- tetragonal MgNa₂GeTe₄ (#82): r²SCAN+rVV10 magnetization M 0.0 Bohr magnetons per atom
- Mg3HgS4 (P-43m), (210) surface: r2SCAN E_surf 0.8 J m⁻²
- tetragonal CdMgSe₂ (#122): r²SCAN+rVV10 bulk modulus B0 52 GPa
- monoclinic Al₂Ge₂O₇ (#15): r²SCAN+rVV10 shear modulus 67 GPa, Young's modulus 170 GPa